Q: What does hybrid DFT (HSE06) give for Ga5Lu3Ni (space group P-62m) (structure optimized with r2SCAN)?
A: The ballistic conductance per area (across the (0001) plane) is 0.262 ×10¹⁵ S/m², the ballistic conductance per area (across the (10-10) plane) is 0.245 ×10¹⁵ S/m², the ballistic conductance per area (across the (11-20) plane) is 0.240 ×10¹⁵ S/m² and the ballistic conductance per area (across the (10-11) plane) is 0.273 ×10¹⁵ S/m².